RhGaI6 (No. 22)
functional: HSE06
computed smallest direct band-gap energy Eg,dir: 1.91 eV